Calculated properties

formula, symmetry, system, method, remark, magnetic moment per atom [μB/atom]
Na4Cu3NiF12, Im-3m, -, PBE+U, -, 0.0
SrEuTi2O6, I-42m, -, AM05+U, -, 0.7
Hf3Cr3CN5, P3m1, -, DFT (PBE), -, 0.6
Pd2CoNiO4, P2/m, -, optB88-vdW, -, 0.1
K2LiFeF6, P-3m1, -, DFT (PBE), -, 0.5
AgCrP2Se6, -, sheet, hybrid DFT (HSE06), -, 0.3
CuZr, Pm-3m, -, r²SCAN+rVV10, -, 0.0
Hf3V2N5, Immm, on the lattice of Hf3Zr2N5, DFT (LDA), doubtful, 0.1